Simulation summary

* Ru(0001) with 1 ML of H in fcc sites, surface Ru atom (bonded to 2 H and 9 Ru, and to O of the adsorbate; level with the adsorbate-free surface's top heavy atom; one of 3 alike) beside reacted atomic O (turned into OH (with H from the slab, on Ru)), 0.99 nm⁻² coverage: r²SCAN on r²SCAN+rVV10 geometries (remark: other products may be lower) atoms-in-molecules (AIM) charge on Ru in the ground state 0.29 e, net Bader charge of the core-ionized ruthenium atom, core-hole charge included -0.03 e